Computed values

r2SCAN meta-GGA predicts that Ti7Te in Fm-3m has a Poisson's ratio (Voigt–Reuss–Hill average) of 0.346.